DFT results

r²SCAN+U+rVV10 gives Ni(NO3)2·4H2O in P-1 a hole effective mass at 14° from the b axis of 1.9 m_e and an effective hole mass along a direction tilted 16° from the normal to the b–c plane of 8.6 m_e.

r2SCAN gives UPtAl in P$\bar{6}$2m, No. 189 a mean Bader charge on uranium atoms of 1.47 e, a mean Bader charge on platinum atoms of -2.79 e and a mean Bader charge on aluminum atoms of 1.32 e.

r2SCAN gives Ni$_{5}$Pt$_{2}$ in C2/c, No. 15 a volume per atom of 12.1 Å3/atom.

r2SCAN gives Pt$_{3}$In$_{2}$Bi in Cmcm, No. 63 (remark: metallic, and in good metals electrons carry most of the heat) a B/G of 3.41, a speed of longitudinal sound waves of 3.63 km s⁻¹, a S-wave velocity V$_{S}$ of 1.67 km s⁻¹, a mean sound speed of 1.88 km s⁻¹, a Debye temperature (Θ$_{D}$) of 203 K and a lower limit of lattice thermal conductivity of 0.51 W m-1 K-1.

r²SCAN shifted to the HSE06 gap predicts that CaMg$_{3}$O$_{4}$ in Pmmm, No. 47 has an index of refraction along a at a wavelength of 589 nm of 1.77, a refractive index along the b axis at 589 nm of 1.78 and a n$_{c}$(589 nm) of 1.77.

r²SCAN shifted to the HSE06 gap gives Sr$_{3}$BiAlO$_{6}$ in P2$_{1}$/c, No. 14 a RI at 589 nm (22° from the c axis) of 2.02, a refractive index along the b axis at 589 nm of 2.03 and an index of refraction at 23° to the a-axis for a wavelength of 589 nm of 2.04.

r2SCAN predicts that YSiF$_{7}$ in P2$_{1}$/c, No. 14 has an E(VB) − E(VB−1) of 0.00 eV.

r2SCAN predicts that ZrMn$_{4}$Pt$_{15}$ in P4/mmm, No. 123 has a number of electrons in occupied 4d states per Zr atom of 2.9, a band center ε_4d − E$_{F}$ of occupied Zr states of -3.77 eV, a number of electrons in occupied 3d states per Mn atom of 5.5, a band center ε_3d − E$_{F}$ of occupied Mn states of -2.85 eV, a number of electrons in occupied 5d states per Pt atom of 9.0 and a band center ε_5d − E$_{F}$ of occupied Pt states of -3.47 eV.

r2SCAN predicts that Ac$_{2}$MgTiS$_{6}$ in C2/m, No. 12 has a mean Bader charge on magnesium atoms of 1.71 e, a mean Bader charge on actinium atoms of 2.13 e, a mean Bader charge on titanium atoms of 1.92 e and a mean Bader charge on sulfur atoms of -1.32 e.

r2SCAN gives Ti$_{4}$CAs$_{2}$ in Pbam, No. 55 a Ti 3d partial density of states at the Fermi level per eV per Ti atom of 0.95, a C 2p partial density of states at the Fermi level per eV per C atom of 0.032, an As 4s partial density of states at the Fermi level per eV per As atom of 0.004 and an As 4p partial density of states at the Fermi level per eV per As atom of 0.036.

HSE06 predicts that AgPuF6 in R-3 has a theoretical minimum direct band gap of 1.67 eV.

r2SCAN gives BaAg$_{3}$Ga$_{2}$ in Cmcm, No. 63 a Re ε$_{r}$ at 633 nm wavelength of -8.3 and an imaginary part of the dielectric function at 633 nm of 16.

r2SCAN gives YPd2F11 in I4/mcm a r²SCAN bandgap excluding SOC of 1.60 eV.

r²SCAN+rVV10 predicts that Ba$_{6}$BiSb$_{2}$Br$_{3}$ in C2/m, No. 12 has a number of electrons in occupied 5p states per Ba atom of 6.0, a barycentre of the filled part of the Ba 5p band referenced to the valence band edge E$_{v}$ of -13.46 eV, a number of electrons in occupied 6s states per Bi atom of 1.8, a barycentre of the filled part of the Bi 6s band referenced to the valence band edge E$_{v}$ of -9.03 eV, a number of electrons in occupied 6p states per Bi atom of 5.0 and a barycentre of the filled part of the Bi 6p band referenced to the valence band edge E$_{v}$ of -0.50 eV.

r2SCAN gives LaFeCoP$_{2}$ in I$\bar{4}$m2, No. 119 a mean Bader atomic volume of lanthanum of 20.9 Å3, a mean Bader atomic volume of iron of 11.0 Å3, a mean Bader atomic volume of cobalt of 11.3 Å3 and a mean Bader atomic volume of phosphorus of 17.9 Å3.

r²SCAN+rVV10 gives BaAg2SiSe4 in I-42m a silver electric field gradient (V$_{zz}$) of 10.6 ×10²¹ V/m², an EFG asymmetry (Ag) of 0.00, a barium electric field gradient (V$_{zz}$) of -2.27 ×10²¹ V/m², an EFG asymmetry (Ba) of 0.00, a Ba NQCC (absolute value) of 12.9 MHz and a highest NQR transition frequency for Ba of 6.47 MHz.